Computed values

Compound & System & Theory & Remark & Transition level above valence band of amorphous InGaZnO4 (+1/0) [eV] & Transition level above valence band of amorphous InGaZnO4 (0/-1) [eV] \\
\hline
carbon on the oxygen site with added hydrogen near the interface of a-SiO₂ on a-InGaZnO₄ & 2.5 Å into the a-InGaZnO₄ from interface 2 & TASK & one site in one model; one charge is only metastable; the glass itself may hold the carrier; includes a wider rearrangement of the stack; its depth differs with its charge; the same calculation in HSE06 missed its lab check & 3.09 & -0.58 \\